Crystal & Method & Remark & Result \\
\hline
non-crystalline Co$_{61}$Nb$_{19}$B$_{20}$ (at.%) & r²SCAN & a learned potential made the glass & mass density (ρ) 8.430 g/cm³; mean coordination number ⟨r⟩ 12.0; average distance between bonded atoms 2.495 Å; ΔE$_{form}$ -0.0566 eV atom⁻¹ \\
Hf$_{0.54}$La$_{0.46}$O$_{1.42}$N$_{0.23}$ glass & r2SCAN+rVV10 & a learned potential made the glass & mass density (ρ) 7.939 g/cm³; Young's modulus 107 GPa; mean coordination of the cations 6.33; average distance between bonded atoms 2.302 Å; ΔE$_{form}$ -3.44 eV atom⁻¹ \\
SiO$_{1.69}$N$_{0.21}$ glass & r2SCAN+rVV10 & a learned potential made the glass & mass density (ρ) 2.335 g/cm³; Young's modulus 83.4 GPa; mean coordination of the cations 3.97; average distance between bonded atoms 1.637 Å; ΔE$_{form}$ -2.69 eV atom⁻¹ \\
SiO$_{2}$–ZrO$_{2}$–TeO$_{2}$ glass (35 mol% SiO$_{2}$, 15 mol% ZrO$_{2}$, 50 mol% TeO$_{2}$) & r2SCAN+rVV10 & a learned potential made the glass & mass density (ρ) 4.398 g/cm³; Young's modulus 53.9 GPa; mean coordination of the cations 4.29; average distance between bonded atoms 1.871 Å; ΔE$_{form}$ -2.11 eV atom⁻¹ \\
(La$_{2}$O$_{3}$)$_{0.205}$(SiO$_{2}$)$_{0.397}$(HfO$_{2}$)$_{0.278}$(Y$_{2}$O$_{3}$)$_{0.119}$ glass & r2SCAN+rVV10 & a learned potential made the glass & mass density (ρ) 5.752 g/cm³; Young's modulus 96.6 GPa; mean coordination of the cations 5.95; average distance between bonded atoms 2.209 Å; ΔE$_{form}$ -3.57 eV atom⁻¹ \\
Hf$_{0.62}$La$_{0.38}$O$_{1.16}$N$_{0.43}$ glass & r2SCAN+rVV10 & a learned potential made the glass & mass density (ρ) 8.244 g/cm³; Young's modulus 124 GPa; mean coordination of the cations 6.24; average distance between bonded atoms 2.290 Å; ΔE$_{form}$ -3.16 eV atom⁻¹ \\
(Ta$_{2}$O$_{5}$)$_{0.802}$(SrO)$_{0.198}$ glass & r2SCAN+rVV10 & a learned potential made the glass & mass density (ρ) 7.310 g/cm³; Young's modulus 89.0 GPa; mean coordination of the cations 5.87; average distance between bonded atoms 2.048 Å; ΔE$_{form}$ -3.08 eV atom⁻¹ \\
amorphous Si66Al26Ba8 oxynitride with 34% N & r2SCAN+rVV10 & a learned potential made the glass & mass density (ρ) 2.998 g/cm³; Young's modulus 116 GPa; mean coordination of the cations 4.32; average distance between bonded atoms 1.872 Å; ΔE$_{form}$ -2.34 eV atom⁻¹ \\
non-crystalline Co$_{57}$Ni$_{27}$B$_{16}$ (at.%) & r²SCAN & a learned potential made the glass & mass density (ρ) 8.490 g/cm³; mean coordination number ⟨r⟩ 12.1; average distance between bonded atoms 2.413 Å; ΔE$_{form}$ 0.0565 eV atom⁻¹ \\
amorphous W80N20 & r²SCAN & a learned potential made the glass & mass density (ρ) 17.15 g/cm³; mean coordination number ⟨r⟩ 11.0; average distance between bonded atoms 2.756 Å; ΔE$_{form}$ 0.210 eV atom⁻¹ \\
Si$_{0.72}$Ca$_{0.17}$Y$_{0.11}$O$_{0.56}$N$_{0.81}$ glass & r2SCAN+rVV10 & a learned potential made the glass & mass density (ρ) 3.183 g/cm³; Young's modulus 140 GPa; mean coordination of the cations 4.73; average distance between bonded atoms 2.011 Å; ΔE$_{form}$ -2.01 eV atom⁻¹ \\
(HfO$_{2}$)$_{0.54}$(La$_{2}$O$_{3}$)$_{0.226}$(Al$_{2}$O$_{3}$)$_{0.182}$(Ta$_{2}$O$_{5}$)$_{0.051}$ glass & r2SCAN+rVV10 & a learned potential made the glass & mass density (ρ) 6.968 g/cm³; Young's modulus 110 GPa; mean coordination of the cations 5.97; average distance between bonded atoms 2.174 Å; ΔE$_{form}$ -3.59 eV atom⁻¹ \\
(Ta$_{2}$O$_{5}$)$_{0.852}$(HfO$_{2}$)$_{0.148}$ glass & r2SCAN+rVV10 & a learned potential made the glass & mass density (ρ) 7.577 g/cm³; Young's modulus 99.7 GPa; mean coordination of the cations 5.61; average distance between bonded atoms 1.970 Å; ΔE$_{form}$ -3.07 eV atom⁻¹ \\
amorphous Zr54Sr40Sc6 oxynitride with 20% N & r2SCAN+rVV10 & a learned potential made the glass & mass density (ρ) 4.851 g/cm³; Young's modulus 87.0 GPa; mean coordination of the cations 5.89; average distance between bonded atoms 2.319 Å; ΔE$_{form}$ -3.07 eV atom⁻¹ \\
amorphous Sb18Ge12Te70 & r2SCAN+rVV10 & a learned potential made the glass & mass density (ρ) 5.753 g/cm³; Young's modulus 22.1 GPa; mean coordination number ⟨r⟩ 2.62; average distance between bonded atoms 2.824 Å; ΔE$_{form}$ 0.0351 eV atom⁻¹ \\
amorphous As37Sb17Ge6Se22Te18 & a learned potential & - & mass density (ρ) 5.045 g/cm³; atomic number density 32.62 atoms/nm³; average coordination 2.777 \\